Computed values

formula	space group	case	functional	remark	total spin moment per cell [Bohr magnetons]	maximum site-projected spin moment [Bohr magnetons]
Sr4CaO5	I4/m	Na substituting for Ca, 1 in 4	r²SCAN	doubtful: the moment doesn't fit the electron count, so bands are partly filled on this k-mesh	0.806	0.074